Calculated properties

vdW-DF-cx run on FeAs (Pnma), on the lattice of FeP finished: magnetic moment = 0.0 μ_B/atom
DFT (PBE) run on HfS2 (Pa-3) finished: volume = 21 A^3/atom